First-principles data

crystal & symmetry & case & theory & lowest zone-center optical phonon frequency (negative if imaginary) [cm-1] \\
\hline
Ga3InSb4 & Cm & - & MACE-MPA-0 (machine-learned potential) & 42.70 \\
MnPtNi6 & Fm-3m, cubic & - & DFT (PBEsol) & 102.8 \\
C15 CaPd2 & - & P = 3 GPa & DFT (PBE) & 65.17 \\
Co2IrAg & Pmm2, orthorhombic & - & MACE-MPA-0 (machine-learned potential) & 83.50 \\
Sc4YN5 & I4/mmm, tetragonal & - & PET-MAD-S 1.6+D3(BJ) (machine-learned potential) & 137.8 \\
Nb4TaN5 & R-3m, rhombohedral & - & PET-OMat-S (machine-learned potential) & 72.47 \\
Ag4AuCuSn2 & Amm2, orthorhombic & - & PET-OMat-S (machine-learned potential) & 28.58 \\
rocksalt HfC & Fm-3m, cubic & biaxially strained by +3% in the (110) plane & MACE-MPA-0 (machine-learned potential) & 302.1 \\
GeSi5 & P3m1, trigonal & P = 2 GPa & Tersoff (force field) & 63.74 \\
cubic BN & - & ε_[111] = +3%, uniaxial & PBE+D4 & 951.8 \\
HgZnSe2 & R3m & -2% biaxial strain in the (0001) plane & PET-OMat-S (machine-learned potential) & 32.87 \\
InGa3Se4 & P3m1, trigonal & - & PET-MAD-S 1.6+D3(BJ) (machine-learned potential) & 18.71 \\